Computed values

When F–Si–O–Si(O)–F dimers at +1% strain is calculated with VASP (PBE, initial state), the O 1s chemical shift is -0.26 eV and the Si 2p core-level shift of the right atom is 0.99 eV.

We ran VASP (PBE, initial state) on F–Si(O)–O–Si–CH3 dimers at +1% strain and found that its O 1s chemical shift is -0.32 eV, its Si 2p CLS (left atom) is 1.06 eV and its Si 2p core-level shift of the right atom is 0.35 eV.